Simulation summary

amorphous Ga-Zn oxide (Ga:Zn = 1:1), O atom (bonded to 2 Ga and 1 Zn at 1.87 to 1.92 Å), defect-free, quenched sample 7 by HSE06 on r2SCAN geometries (remark: such values missed their lab check; a learned potential made the glass) => ¹⁷O C_Q 4.81 MHz
amorphous In-Zn mixed oxide with a molar In-to-Zn ratio of 2:1, O atom (bonded to 2 In and 2 Zn; 3.39 Å from the defect) at two interstitial H from a split H2 (charge 0; as one H on metal and a hydroxyl; the metals nearest to either H are Zn at 1.6 Å, Zn at 2.4 Å, In at 2.5 Å, Zn at 2.6 Å and In at 2.7 Å) by LAK on r2SCAN geometries (remark: such values missed their lab check; a learned potential made the glass) => ¹⁷O C_Q -1.79 MHz
amorphous In-Ga mixed oxide with a molar In-to-Ga ratio of 1:2, O atom (bonded to 2 In and 2 Ga at 1.88 to 2.36 Å), quenched structure 6, no defects by DFT (r2SCAN) (remark: such values missed their lab check; a learned potential made the glass) => ¹⁷O C_Q -2.50 MHz, quadrupolar asymmetry parameter η$_Q$ 0.83
amorphous indium gallium zinc oxide with an atomic ratio of In:Ga:Zn = 1:4:1, O atom (bonded to 2 Ga and 2 Zn at 1.89 to 2.10 Å), quenched structure 7, no defects by HSE06 on r2SCAN geometries (remark: such values missed their lab check; a learned potential made the glass) => ¹⁷O C_Q 3.15 MHz
amorphous In-Ga oxide (In:Ga = 3:1), O atom (bonded to 3 In; to 4 In without the defect; 3.06 Å from the defect) at interstitial H (charge -1; as a hydroxyl; nearest metals In at 2.6 Å, In at 2.6 Å, In at 2.7 Å, In at 2.7 Å and In at 3.1 Å) by DFT (r2SCAN) (remark: such values missed their lab check; a learned potential made the glass; metals trap two of the electrons, and in HSE06 such forms are almost never as stable as charge +1; includes a lasting rearrangement of the glass) => ¹⁷O C_Q 5.20 MHz, quadrupolar asymmetry parameter η$_Q$ 0.43
amorphous In-Ga mixed oxide with a molar In-to-Ga ratio of 2:1, O atom (bonded to 3 In; 3.86 Å from the defect) at an O vacancy holding one H (charge -1; as H on metal; the missing O was bonded to 4 In; nearest metals In at 2.0 Å, In at 2.2 Å, In at 2.4 Å, In at 2.6 Å and Ga at 3.4 Å) by LAK on r2SCAN geometries (remark: such values missed their lab check; a learned potential made the glass; it may ionize in a larger cell; metals trap two of the electrons, and in HSE06 such forms are almost never as stable as charge +1; includes a lasting rearrangement of the glass) => ¹⁷O C_Q 3.85 MHz
amorphous indium gallium zinc oxide with an atomic ratio of In:Ga:Zn = 2:1:3, O atom (bonded to 1 In and 3 Zn; 2.45 Å from the defect) at an O vacancy with one H 3.7 Å away (charge +1; as H on metal; the missing O was bonded to 3 In and 2 Zn; the metals nearest to the vacant site are Zn at 2.2 Å, In at 2.2 Å, In at 2.3 Å, In at 2.5 Å and Zn at 2.5 Å) by HSE06 on r2SCAN geometries (remark: such values missed their lab check; a learned potential made the glass) => ¹⁷O C_Q -2.07 MHz
amorphous In-Ga mixed oxide with a molar In-to-Ga ratio of 1:5, O atom (bonded to 3 Ga at 1.87 to 1.94 Å), quenched structure 3, no defects by DFT (r2SCAN) (remark: such values missed their lab check; a learned potential made the glass) => ¹⁷O C_Q 6.55 MHz, quadrupolar asymmetry parameter η$_Q$ 0.49
amorphous In-Ga-Zn oxide (In:Ga:Zn = 2:1:1), O atom (bonded to 2 In and 2 Zn; 3.75 Å from the defect) at an O vacancy with one H 2.6 Å away (charge -1; as H on metal; the missing O was bonded to 3 In; the metals nearest to the vacant site are In at 1.7 Å, In at 1.8 Å, In at 2.3 Å, In at 3.1 Å and Ga at 3.4 Å) by LAK on r2SCAN geometries (remark: such values missed their lab check; a learned potential made the glass; it may ionize in a larger cell; metals trap two of the electrons, and in HSE06 such forms are almost never as stable as charge +1) => ¹⁷O C_Q 0.93 MHz
amorphous In-Zn mixed oxide with a molar In-to-Zn ratio of 5:1, O atom (bonded to 3 In; 2.85 Å from the defect) at an O vacancy holding one H (charge +1; as H on metal; the missing O was bonded to 4 In; nearest metals In at 2.0 Å, In at 2.3 Å, In at 2.5 Å, In at 2.9 Å and Zn at 3.4 Å) by HSE06 on r2SCAN geometries (remark: such values missed their lab check; a learned potential made the glass) => ¹⁷O C_Q 3.78 MHz
amorphous Ga-Zn mixed oxide with a molar Ga-to-Zn ratio of 5:1, O atom (bonded to 3 Ga at 1.87 to 1.94 Å), quenched structure 7, no defects by HSE06 on r2SCAN geometries (remark: such values missed their lab check; a learned potential made the glass) => ¹⁷O C_Q 5.02 MHz
amorphous indium gallium zinc oxide with an atomic ratio of In:Ga:Zn = 3:1:1, O atom (bonded to 4 In; 3.10 Å from the defect) at an O vacancy holding one H (charge -1; as H on metal; the missing O was bonded to 3 In and 1 Ga; nearest metals Ga at 1.6 Å, In at 1.8 Å, In at 2.3 Å, In at 2.7 Å and In at 3.4 Å) by HSE06 on r2SCAN geometries (remark: such values missed their lab check; a learned potential made the glass; metals trap two of the electrons, and in HSE06 such forms are almost never as stable as charge +1) => ¹⁷O C_Q 2.18 MHz
amorphous Ga-Zn mixed oxide with a molar Ga-to-Zn ratio of 1:5, O atom (bonded to 1 Ga and 3 Zn; 3.73 Å from the defect) at interstitial H (charge -1; as a hydroxyl; nearest metals Zn at 2.5 Å, Zn at 2.5 Å, Zn at 3.3 Å, Zn at 3.4 Å and Zn at 3.6 Å) by HSE06 on r2SCAN geometries (remark: such values missed their lab check; a learned potential made the glass; it may ionize in a larger cell; metals trap two of the electrons, and in HSE06 such forms are almost never as stable as charge +1) => ¹⁷O C_Q 2.81 MHz
glassy Ga$_2$O$_3$, O atom (bonded to 3 Ga; 2.87 Å from the defect) at interstitial H (charge -1; as H on metal; nearest metals Ga at 1.5 Å, Ga at 2.5 Å, Ga at 2.8 Å, Ga at 3.0 Å and Ga at 3.2 Å) by HSE06 on r2SCAN geometries (remark: such values missed their lab check; a learned potential made the glass; usually not the lowest form at this charge; includes a lasting rearrangement of the glass; the sign means little, as η is near 1) => ¹⁷O C_Q 3.56 MHz
amorphous Ga-Zn mixed oxide with a molar Ga-to-Zn ratio of 2:1, O atom (bonded to 1 Ga and 2 Zn at 1.86 to 2.06 Å), quenched structure 7, no defects by HSE06 on r2SCAN geometries (remark: such values missed their lab check; a learned potential made the glass) => ¹⁷O C_Q 3.84 MHz
reduced-density amorphous InGaZnO$_4$ (ρ = 4.75 g cm⁻³), O atom (bonded to 1 In and 2 Ga; 3.21 Å from the defect) at an O vacancy holding two H (charge 0; as two H on metals; the missing O was bonded to 1 In and 3 Zn; nearest metals Zn at 1.8 Å, In at 1.9 Å, Zn at 2.0 Å, Zn at 3.2 Å and Zn at 3.2 Å) by HSE06 on r2SCAN geometries (remark: such values missed their lab check; a learned potential made the glass; includes a lasting rearrangement of the glass) => ¹⁷O C_Q 5.93 MHz